Calculated properties

[harmonic transition-state theory on r²SCAN+rVV10//rev-vdW-DF2] the reaction Si2H6* → SiH3SiH2* + H* on Si-terminated TaSi2(10-12) precovered with 7.9 CH3 per nm², 1.53 nm² cell (remark: the same calculation in rev-vdW-DF2 missed its lab check on clean surfaces' barriers; the surface itself rearranges; the layer rearranges into a higher form than its reference, and a lower one may exist; an adsorbed state may be short-lived; the layer has a lower arrangement that the search missed; the barrier may be too low, as DFT didn't follow the whole path): log10 of the site-normalized backward rate constant in s⁻¹ at unit coverages, 300 °C = -0.5
[r²SCAN ΔSCF on r²SCAN+rVV10 geometries] Si(100)-(2×1) with the dangling bond of every dimer atom saturated by one Cl, O atom (bonded to 2 Si of the surface) of reacted SOCl2 (split into Cl2S (with no bond to the surface) and O (on Si)), coverage 0.85 per nm² (remark: not checked against measurements; other products may be lower): ΔBE(O 1s) vs. O bonded to S in SOCl2(g) = -2.12 eV, initial-state component of the O 1s binding energy shift with respect to O bound to S in gaseous SOCl2 = -0.25 eV, O 1s core-level shift minus its initial-state part, relative to O bonded to S in gas-phase SOCl2 = -1.87 eV
[r²SCAN+rVV10] Sb_4 cluster on the bare CoSi2(111) surface, Si-Co-Si trilayer termination, unreacted with the surface (remark: this method missed its lab check): energy of the heaped or upright form relative to the flat-lying form = 1.43 eV
[r2SCAN] alpha-GaN, antisite N on the Ga sublattice, charge +3, Cs symmetry, local vibrational mode: the 6th highest of 6, mostly of atoms other than the defect's N, in a phonon gap: kinetic energy distribution (KED) fraction of the mode for N at 1.40 Å from the defect N (higher-share atom of 2) = 0.33, squared amplitude of the normalized mass-weighted eigenvector on one N atom at a distance of 1.31 Å from the defect N = 0.23, kinetic energy distribution (KED) fraction of the mode for N at 1.40 Å from the defect N (lower-share atom of 2) = 0.13, squared amplitude of the normalized mass-weighted eigenvector on a N atom close to the defect = 0.13, proportion of the vibrational mode's kinetic energy localised on the nitrogen of the defect = 0.03
[r²SCAN molecular dynamics] initially bare Al(111), then modified (added O: 14.5 per nm²), recoil ejection of O from the surface, kick along the outward normal to the O atom, which has 3 O-Al bonds to the surface and is outermost, 0.83 nm² cell at 0 K, one trajectory after a recoil of 11.43 eV: instantaneous E_k of O in the surface-normal direction at 56.41 fs = 1.35 eV
[PBEsol ΔSCF on r²SCAN+rVV10 geometries] amorphous SiO2 bearing 2.1 trimethylsiloxy (OSiMe3) groups and 2.1 OH per nm², O atom (bonded to C and Si of the surface) of reacted atomic O (turned into CH3O (with CH3 from the slab, on Si)), coverage 0.69 per nm² (remark: its lab check passed, but had no case like this; one small patch, and a learned potential made the glass; the surface is metastable, as it has a lower form; other products may be lower): O 1s core-level binding energy (CLBE, from the surface's pre-adsorption vacuum level, aligned to one measured peak) = 537.02 eV, binding energy offset of the oxygen 1s photoemission peak from the substrate's own peak = -0.52 eV
[dielectric-dependent range-separated hybrid r²SCAN] an adatom of Mo on free-standing monolayer MoSi2N4 (remark: such values missed their lab check): E(+1/0) - E_VBM = 1.33 eV, E_CBM - E(+1/0) = 1.52 eV, vacuum-aligned ε(+1/0) = -4.70 eV
[binary-encounter-Bethe (BEB) theory on Hartree-Fock orbitals with an ωB97M-V threshold] gaseous SO2Cl, name: chlorodioxosulfur (remark: this method missed its lab check): maximum total electron-impact ionization cross section = 7.56 Å²